| Compound | Space group | Case | Theory | Remark | ΔEf [eV] |
|---|---|---|---|---|---|
| TiNbCAs | P-3m1, no. 164 | neutral C on the As site, 32-atom host supercell, chemical potentials taken from the elemental phases | r2SCAN+rVV10 | - | 2.58 |
| Ru6CoCuAl8 | P4/mmm | neutral Co-on-Ru antisite (site 3 of 4), 32-atom cell, from the pure elements | r²SCAN | - | 0.48 |
| intermetallic AgCu2 | I4/mmm, no. 139 | neutral Ag monovacancy, Cu-rich case, periodic cell with 27 atoms | LDA | doubtful: it includes the strain energy of another functional's geometry | 2.02 |
| CsLaIn2Br6 | R3 | neutral Cs vacancy, 40-atom cell, from the pure elements | rVV10 | doubtful: it includes the strain energy of another functional's geometry | 3.62 |
| Sr4PdZn3 | Pmm2 | neutral Zn vacancy (site 3 of 3), 32-atom cell, from the pure elements | r²SCAN | - | 0.76 |
| calcium ruthenium platinum silicide Ca2RuPt3Si4 | P-4m2, no. 115 | neutral Pt monovacancy (4-fold site), 40-atom host supercell, chemical potentials taken from the elemental phases | rMS-RPBEl | doubtful: it includes the strain energy of another functional's geometry | 3.61 |
| scandium iridium cobalt boride ScIrCoB2 | I-4m2, no. 119 | neutral Co monovacancy, 25-atom host supercell, chemical potentials taken from the elemental phases | OFR2 | doubtful: it includes the strain energy of another functional's geometry | 2.13 |
| intermetallic Pt2NiAl3 | R3m, no. 160 | neutral Pt monovacancy (next to 5 Al and 3 Ni), 24-atom host supercell, chemical potentials taken from the elemental phases | OFR2 | doubtful: it includes the strain energy of another functional's geometry | 2.91 |
| TaNbAsP | Pc, no. 7 | neutral P monovacancy (next to 4 Nb and 2 Ta), 32-atom host supercell, chemical potentials taken from the elemental phases | PET-OMAD-S+D3(BJ) (machine-learned potential) | - | 5.05 |
| intermetallic HfIrRhNi | Pmmm, no. 47 | neutral Ni on the Ir site, 32-atom host supercell, chemical potentials taken from the elemental phases | rMS-RPBEl | doubtful: it includes the strain energy of another functional's geometry | 0.37 |
| Hg3Zn3S2Se4 | P3m1 | neutral Hg-on-Zn antisite (site 3 of 3), 48-atom cell, from the pure elements | LDA | doubtful: it includes the strain energy of another functional's geometry | 0.80 |
| thallium indium iodide TlIn4I5 | Immm, no. 71 | neutral I monovacancy (site 1 of 3), 30-atom host supercell, chemical potentials taken from the elemental phases | r²SCAN | - | 2.82 |
| intermetallic LaScAl2 | Fm-3m, no. 225 | neutral Sc on the La site, 64-atom host supercell, chemical potentials taken from the elemental phases | rev-vdW-DF2 | doubtful: it includes the strain energy of another functional's geometry | -0.19 |
| intermetallic Sc2Fe3Ir | R-3m, no. 166 | neutral Ir on the Fe site, 24-atom host supercell, chemical potentials taken from the elemental phases | MACE-MPA-0 (machine-learned potential) | - | -0.78 |
| magnesium beryllium cadmium telluride MgBeCd2Te4 | Cm, no. 8 | neutral Cd monovacancy (site 2 of 2), 48-atom host supercell, chemical potentials taken from the elemental phases | PET-OMat-S (machine-learned potential) | - | 1.64 |
| niobium tungsten molybdenum selenide Nb2WMoSe8 | P3m1, no. 156 | neutral Nb monovacancy (site 2 of 2), 36-atom host supercell, chemical potentials taken from the elemental phases | r²SCAN | doubtful: it includes the strain energy of another functional's geometry | 4.88 |